DFT results

At the HSE06 hybrid DFT level, hafnium zirconate (space group P2_1) shows a calculated Eg (direct) of 5.85 eV and a calculated band gap with SOC of 5.68 eV.